CH3CHCHN(CH3)CH3 adsorbed on the Ni/Si termination of NiSi(111) / r2SCAN+rVV10//rev-vdW-DF2 (remark: the same calculation in rev-vdW-DF2 missed its lab check on binding energies) / harmonic free energy of adsorption at 10 Pa (200 °C): -0.79 eV / harmonic free energy of adsorption at 10 Pa (300 °C): -0.47 eV / harmonic free energy of adsorption at 10 Pa (400 °C): -0.15 eV
CH3NH2 adsorbed on Si-terminated C49-TiSi2(021) (axes a < c < b) / rev-vdW-DF2 (remark: this method missed its lab check on binding energies) / harmonic free energy of adsorption at 10 Pa (200 °C): 0.23 eV / harmonic free energy of adsorption at 10 Pa (300 °C): 0.47 eV / harmonic free energy of adsorption at 10 Pa (400 °C): 0.71 eV
cyclo[CH2CH2CH2CH2CHCH] adsorbed on Pt(111) / optB88-vdW//rev-vdW-DF2 (remark: the same calculation in rev-vdW-DF2 missed its lab check on binding energies) / harmonic free energy of adsorption at 10 Pa (200 °C): -0.20 eV / harmonic free energy of adsorption at 10 Pa (300 °C): 0.07 eV / harmonic free energy of adsorption at 10 Pa (400 °C): 0.33 eV
surface species AlH2(pentane-2,4-dionato) on aluminum/scandium-terminated Al3Sc(111), acac: acetylacetonate / optB88-vdW//rev-vdW-DF2 (remark: the same calculation in rev-vdW-DF2 missed its lab check on binding energies) / harmonic free energy of adsorption at 10 Pa (200 °C): -0.36 eV / harmonic free energy of adsorption at 10 Pa (300 °C): -0.04 eV / harmonic free energy of adsorption at 10 Pa (400 °C): 0.27 eV